1. gas-phase reaction BH2N(CH3)2 → BN(CH3)2 + H2: r2SCAN-D4//PBE0-D3(BJ) (remark: not checked against measurements) reaction enthalpy at 298 K 317.7 kJ/mol
2. SnO2(110) (rutile, P4_2/mnm, clean surface), etch step CH3F(g) → CH3 (on 1 O) + F (on 1 Sn) (CH3F breaking its C-F bond), simulation cell of 1.29 nm²: HSE06-D3(BJ)//r2SCAN+rVV10 (remark: not checked against measurements; sensitive to the slab's thickness) activation barrier (from the adsorbed state) 1.69 eV, transition-state energy (relative to the separated reactants) 0.87 eV, reverse barrier 3.09 eV
3. Mg_2/graphene, most stable configuration found, no reaction with the surface: rev-vdW-DF2 (remark: the same calculation in r2SCAN+rVV10 missed its lab check; a cluster changed between flat and heaped in this method) binding energy per atom against isolated adatoms (positive if bound) 0.03 eV, energy to detach one atom as an isolated adatom 0.06 eV, energy per atom relative to the bulk metal 1.19 eV, binding energy per atom against free atoms (positive if bound) 0.18 eV
4. polar orthorhombic (Pca21) HfO2 with Al on 3.12% of the cation sites and Nb on 3.12% of the cation sites, cell relaxed to zero stress, single Hf30AlNbO64 SQS, all units switched together through Pbcm, oxygen penetrating the cation planes: LDA (remark: not checked against measurements) switching barrier 156.3 meV per formula unit, energy of the reversed state relative to the start, with the dopants left in place -1.6 meV per formula unit, spontaneous polarization (half the charge switched along c) 69.6 μC/cm²
5. amorphous In-Ga-Zn oxide (In:Ga:Zn = 3:1:1), In atom (neighbours O at 2.14, 2.16, 2.19, 2.22, 2.26 and 2.27 Å; nearest metal In at 3.04 Å; 3.77 Å from the defect) at an O vacancy holding one H (charge 0; as H on metal; the missing O was bonded to 3 In; nearest metals In at 2.0 Å, In at 2.1 Å, In at 2.1 Å, Ga at 3.5 Å and In at 3.8 Å): LAK on r2SCAN geometries (remark: not checked against measurements; a learned potential made the glass; it may ionize in a larger cell; the isotropic part lacks core polarization; this form is never the stable one in HSE06) isotropic ¹¹⁵In hyperfine coupling 82.0 MHz, principal ¹¹⁵In hyperfine value (smallest in size) 80.0 MHz, principal ¹¹⁵In hyperfine value (middle in size) 81.0 MHz, principal ¹¹⁵In hyperfine value (largest in size) 86.0 MHz
6. the second transition state in the aqueous cleavage of the Si-Cl bond of Si(OH)3-Cl by F⁻, 3 further explicit waters, etchant at 1 mol/L, associative path; at this point: Si-Cl breaks: ωB97M-V/SMD//B3LYP-D4 Si-Cl Wiberg bond order (bond to the leaving group) 0.36, intrinsic atomic orbital charge on the central Si 1.87 e, intrinsic atomic orbital charge on the leaving Cl -0.71 e
7. melt-quenched amorphous InGaZnO4 (quench rate 270 K/ps), O atom (bonded to 3 In; 3.04 Å from the defect) at an O vacancy holding one H (charge -1; as H on metal; the missing O was bonded to 2 In and 1 Ga; nearest metals In at 1.8 Å, Ga at 2.1 Å, In at 2.4 Å, In at 3.5 Å and Ga at 3.5 Å): LAK on r2SCAN geometries (remark: such values missed their lab check; a learned potential made the glass; it may ionize in a larger cell; metals trap two of the electrons, and in HSE06 such forms are almost never as stable as charge +1) quadrupole coupling C_Q of ¹⁷O 4.32 MHz
8. adsorbate-free cubic-phase TaN(100) with structural distortion, F atom (in C4F6; bonded to C, and to Ta of the surface; one of 2 alike) of reacted octafluorocyclobutane (split into C4F6 (on Ta) and 2 × F (on Ta)), areal coverage of 0.65 per square nanometer: RPBE ΔSCF on r2SCAN+rVV10 geometries (remark: not checked against measurements; the thin slab distorts; the surface is metastable, as it has a lower form; the slab is probably too thin, so it may be 0.4 eV off; other products may be lower) core-level F 1s binding-energy shift (relative to F bonded to C in gaseous C4F8, after adding the adsorbate-free surface's work function) -3.10 eV
9. YNi4Si (Cmmm), with b the longer of the a and b axes: TASK (remark: not checked against measurements) ballistic conductance per area (across the (001) plane) 0.676 ×10¹⁵ S/m², ballistic conductance per area (across the (100) plane) 0.582 ×10¹⁵ S/m², ballistic conductance per area (across the (010) plane) 0.724 ×10¹⁵ S/m², ballistic conductance per area (across the (110) plane) 0.610 ×10¹⁵ S/m², ballistic conductance per area (across the (101) plane) 0.645 ×10¹⁵ S/m², ballistic conductance per area (across the (011) plane) 0.715 ×10¹⁵ S/m²
10. hydroxylated alpha-Al2O3 (0001) carrying 15.3 × 10¹⁴ bridging OH/cm², band of the torsion of OH bonded to Mo (mixed with the bend of OH bonded to two Al; one mode per cell) at the reacting site after the step O-MoF5* + H2O → O-MoF4(OH)* + HF (earlier: MoF6 binds at O-H and loses F as HF), in-plane cell area of 1.4 nm²: r2SCAN+rVV10 (remark: not checked against measurements; the product may have lower forms; less sure, as it couples to atoms that were held) infrared intensity (per cell, field normal to the surface) 4.3 km/mol
11. first intermediate in the aqueous cleavage of the Si-O bond of Si(OH)3-OSi(OH)3 (a cluster model of SiO2) by HF with HCl, 3 further explicit waters, etchant at 1 mol/L, its parts already together, associative path; at this point: adduct: ωB97M-V/SMD//B3LYP-D4 Si-O Wiberg bond order (bond to the leaving group) 0.56, intrinsic atomic orbital charge on the central Si 1.93 e, intrinsic atomic orbital charge on the leaving O -1.04 e, Si-F Wiberg bond order (new bond) 0.48
12. β-Si3N4(0001) (NH2: 6.0 nm⁻², NH: 6.0 nm⁻²), band of the symmetric N-H stretch of weakly hydrogen-bonded NH2 bonded to Si (2 modes per cell) at the reacting site after the step Mo(CO)6 → Mo(CO)5* + CO, in-plane cell area of 1.5 nm²: r2SCAN+rVV10 (remark: such values missed their lab check in r2SCAN+rVV10; the product may have lower forms) harmonic wavenumber of the band's lowest mode 3504 cm-1, harmonic wavenumber of the band's highest mode 3534 cm-1